Simulation summary

Compound & Space group & Case & Theory & Remark & Result \\
\hline
PtTe & R3̄m & -1.2% uniaxial strain along [1-100] & N12-SX & - & density of states within about 0.2 eV of the Fermi level 0.376 states/eV per atom; mean Fermi velocity 9.516 10⁵ m/s \\
BaMnPF & P4/nmm & - & DFT (r2SCAN) & - & density of states within about 0.2 eV of the Fermi level 0.319 states/eV per atom; spin polarisation near the Fermi level -50.92 %; largest spin moment on one atom 4.306 μB \\
CoNiCuAl₂ & P3m1 & - & vdW-DF-cx & - & density of states within about 0.2 eV of the Fermi level 0.572 states/eV per atom \\
TaTiSi & I4/mmm & - & HSE03 & - & density of states within about 0.2 eV of the Fermi level 0.454 states/eV per atom \\
ScAuAg & I4mm & +2% uniaxial strain along [110] & DFT-PBEsol & - & density of states within about 0.2 eV of the Fermi level 0.375 states/eV per atom; mean Fermi velocity 5.410 10⁵ m/s; energy relative to the unstrained cell 4.113 meV/atom; uniaxial stress, positive in tension 3.697 GPa \\
W₂Ni & Cmmm & on the lattice of W2Mo & DFT-PBEsol & - & density of states within about 0.2 eV of the Fermi level 1.092 states/eV per atom \\
SrMg₄Sc & F4̄3m & +2.4% uniaxial strain along [110], other dimensions held & hybrid DFT (HSE06) & - & density of states within about 0.2 eV of the Fermi level 0.596 states/eV per atom; energy relative to the unstrained cell 2.782 meV/atom; uniaxial stress, positive in tension 1.435 GPa \\
ordered Cs₀.₅K₀.₅InPb & P4mm & +3.38% shear strain between [100] and [001] & hybrid DFT (HSE06) & doubtful & density of states within about 0.2 eV of the Fermi level 0.105 states/eV per atom \\
Pd₂MgCu₃ & P4/mmm & on the lattice of Pd2AgCu3 & hybrid DFT (HSE06) & - & density of states within about 0.2 eV of the Fermi level 0.255 states/eV per atom \\
AuCd4 & I4/mmm & - & optB88-vdW & - & density of states within about 0.2 eV of the Fermi level 0.316 states/eV per atom \\
TiNiSi₄ & R3̄m & +1.5% uniaxial strain along [11-20] & DFT (LDA) & - & density of states within about 0.2 eV of the Fermi level 0.362 states/eV per atom; energy relative to the unstrained cell 1.702 meV/atom; uniaxial stress, positive in tension 2.536 GPa \\
Ca₂Ag₃ & Immm & - & HSE12s & - & density of states within about 0.2 eV of the Fermi level 0.433 states/eV per atom \\
CaInN & P4/nmm & - & DFT-PBEsol & - & density of states within about 0.2 eV of the Fermi level 0.125 states/eV per atom; shear modulus (Hill average) 43.88 GPa; Young's modulus (Hill average) 110.5 GPa; elastic constant C11 121.9 GPa; elastic constant C12 45.23 GPa; elastic constant C13 47.34 GPa \\
hexagonal ZrO & - & - & revTPSS & - & density of states within about 0.2 eV of the Fermi level 0.044 states/eV per atom \\
VSeCl & C2/m & on the lattice of VSCl & TM & - & density of states within about 0.2 eV of the Fermi level 0.435 states/eV per atom; spin polarisation near the Fermi level -39.62 %; largest spin moment on one atom 0.399 μB \\
MgTaCo2 & P4/mmm & - & r2SCAN+SOC & - & density of states within about 0.2 eV of the Fermi level 0.468 states/eV per atom; largest spin moment on one atom 0.997 μB; largest orbital moment on one atom, in size 0.036 μB \\